First-principles data

Task: estimate the PET-OMat-S (machine-learned potential) result for GaN (gallium(III) nitride) (-1% (10-10) biaxial strain).
Answer: E_strain 2.811 meV per atom and average in-plane normal stress (+ tensile, − compressive) -3.856 GPa

Q: What does optB88-vdW give for CO2 in C2 (-1% biaxial strain in the (001) plane)?
A: The E_strain is 1.605 meV per atom and the average in-plane normal stress (+ tensile, − compressive) is -2.778 GPa.

Q: What does mBEEF give for ordered Sc0.25Ga0.25Al0.5N in P3m1, No. 156 (-1.5% uniaxial deformation along [0001])?
A: The E_strain is 2.153 meV per atom and the stress along the uniaxial loading direction (positive for tension) is -3.967 GPa.

Q: What does LDA give for hexagonal cadmium telluride (+0.5% uniaxial deformation along [0001])?
A: The E_strain is 0.037 meV per atom and the stress along the uniaxial loading direction (positive for tension) is 0.298 GPa.

Q: What does PBE0 give for ordered In0.2Ga0.8Sb in R3m, No. 160 (+2.4% (0001) biaxial strain)?
A: The E_strain is 12.56 meV per atom and the average in-plane normal stress (+ tensile, − compressive) is 2.637 GPa.

Q: What does r2SCAN give for K2SrSnTe4 in I-42m (+0.75% uniaxial strain along [100])?
A: The E_strain is 0.183 meV per atom and the stress along the uniaxial loading direction (positive for tension) is 0.204 GPa.

Q: What does Tersoff (force field) give for Si7C in Amm2, No. 38 (-1% (010) biaxial strain)?
A: The E_strain is 2.170 meV per atom and the average in-plane normal stress (+ tensile, − compressive) is -2.042 GPa.

Q: What does PET-OMAD-S (machine-learned potential) give for Mo2VHf2 in R-3m, No. 166 (uniaxial [11-20] strain of +3.6%, laterally clamped)?
A: The E_strain is 12.22 meV per atom and the stress along the uniaxial loading direction (positive for tension) is 6.383 GPa.

Task: estimate the GAM result for PbTe (lead(II) telluride) in P63/mmc, No. 194 (-1.6% uniaxial deformation along [11-20]).
Answer: E_strain 1.175 meV per atom and stress along the uniaxial loading direction (positive for tension) -0.551 GPa

Q: What does PET-OMat-S (machine-learned potential) give for Cs2Rb2BeAsP in R3m (+0.75% biaxial strain in the (0001) plane)?
A: The E_strain is 0.406 meV per atom and the average in-plane normal stress (+ tensile, − compressive) is 0.210 GPa.

Q: What does r²SCAN+SOC give for HfSeH2 in Pmn21, No. 31 (+2% uniaxial deformation along [100])?
A: The E_strain is 3.135 meV per atom and the stress along the uniaxial loading direction (positive for tension) is 4.112 GPa.

Q: What does r2SCAN give for MgO (magnesia) (+1.2% (110) biaxial strain)?
A: The E_strain is 2.970 meV per atom and the average in-plane normal stress (+ tensile, − compressive) is 4.740 GPa.

Q: What does OFR2 give for ordered Si0.5Ge0.5 in P-6m2, No. 187 (+1% (0001) biaxial strain)?
A: The E_strain is 1.714 meV per atom and the average in-plane normal stress (+ tensile, − compressive) is 2.123 GPa.

Task: estimate the PET-MAD-S 1.6+D3(BJ) (machine-learned potential) result for β-cristobalite silicon dioxide in I-42d, No. 122 (+4.5% (100) biaxial strain).
Answer: E_strain 21.52 meV per atom and average in-plane normal stress (+ tensile, − compressive) 4.878 GPa

Q: What does PBEsol+D3(BJ) give for Al4In3P7 in R3m, No. 160 (uniaxial [1-100] strain of +3.6%, laterally clamped)?
A: The E_strain is 12.16 meV per atom and the stress along the uniaxial loading direction (positive for tension) is 4.771 GPa.

Q: What does r²SCAN+D3(BJ) give for AlScBi2O6 in R3, No. 146 (+0.75% (0001) biaxial strain)?
A: The E_strain is 1.432 meV per atom and the average in-plane normal stress (+ tensile, − compressive) is 2.502 GPa.

Q: What does PET-MAD-S 1.6 (machine-learned potential) give for Ga4HgP4Se in R3m, No. 160 (+1.5% (0001) biaxial strain)?
A: The E_strain is 4.524 meV per atom and the average in-plane normal stress (+ tensile, − compressive) is 2.193 GPa.

Task: estimate the SevenNet-0 (machine-learned potential) result for 2H-barium nickelate (uniaxial [0001] strain of -3%, laterally clamped).
Answer: E_strain 7.663 meV per atom and stress along the uniaxial loading direction (positive for tension) -6.185 GPa

Q: What does MACE-MPA-0 (machine-learned potential) give for Mg2Cd3S4Se in R3m (+0.75% biaxial strain in the (10-10) plane)?
A: The E_strain is 0.626 meV per atom and the average in-plane normal stress (+ tensile, − compressive) is 0.521 GPa.

Task: estimate the PBEsol result for zircon-type LuVO4 in I41/amd (+2% uniaxial strain along [110], other dimensions held).
Answer: E_strain 2.798 meV per atom and stress along the uniaxial loading direction (positive for tension) 3.482 GPa

Q: What does MACE-MPA-0 (machine-learned potential) give for orthorhombic zinc silicon nitride in Pna21, No. 33 (+0.5% (001) biaxial strain)?
A: The E_strain is 0.716 meV per atom and the average in-plane normal stress (+ tensile, − compressive) is 2.139 GPa.

Q: What does r2SCAN give for Ag8SF6 in R-3 (+0.5% biaxial strain in the (10-10) plane)?
A: The E_strain is 0.077 meV per atom and the average in-plane normal stress (+ tensile, − compressive) is 0.160 GPa.

Q: What does r²SCAN+rVV10 give for rock-salt InN in Fm-3m (+1% uniaxial strain along [111], other dimensions held)?
A: The E_strain is 1.241 meV per atom and the stress along the uniaxial loading direction (positive for tension) is 3.597 GPa.

Q: What does r2SCAN give for InK4I3Br2 in C2/m, No. 12 (+3% uniaxial deformation along [010])?
A: The E_strain is 3.311 meV per atom and the stress along the uniaxial loading direction (positive for tension) is 0.806 GPa.

Task: estimate the HSE06 result for Sc4PSe3 in Pm-3m (+2% biaxial strain in the (111) plane).
Answer: E_strain 7.199 meV per atom and average in-plane normal stress (+ tensile, − compressive) 2.891 GPa

Task: estimate the PBEsol result for In5AlAs6 in P3m1 (-2.25% uniaxial strain along [1-100]).
Answer: E_strain 2.982 meV per atom and stress along the uniaxial loading direction (positive for tension) -1.604 GPa

Task: estimate the MACE-MPA-0 (machine-learned potential) result for CaMgPO4F in C2/c (+2.25% shear strain between [100] and [010]).
Answer: E_strain 0.117 meV per atom and tangential stress 0.790 GPa

Task: estimate the PET-OMat-S+D3(BJ) (machine-learned potential) result for BiMgSbF12 in P1, No. 1 (+1.5% (001) biaxial strain).
Answer: E_strain 0.980 meV per atom and average in-plane normal stress (+ tensile, − compressive) 0.729 GPa

Q: What does GFN1-xTB (tight binding) give for PbSe2 in Pa-3 (-1.2% biaxial strain in the (111) plane)?
A: The E_strain is 1.760 meV per atom and the average in-plane normal stress (+ tensile, − compressive) is -0.831 GPa.

Task: estimate the r2SCAN result for PtS (platinum monosulfide) in P42/mmc, No. 131 (sheared by +2.25% between the [110] and [001] axes).
Answer: E_strain 0.856 meV per atom and tangential stress 0.653 GPa

Task: estimate the MS-B86bl result for NiAs-type CuSn (+2% (0001) biaxial strain) (remark: doubtful).
Answer: E_strain 6.234 meV per atom

Q: What does r2SCAN give for InGa3AlSb5 in R3m (+2% biaxial strain in the (0001) plane, other dimensions held)?
A: The E_strain is 8.972 meV per atom and the average in-plane normal stress (+ tensile, − compressive) is 2.257 GPa.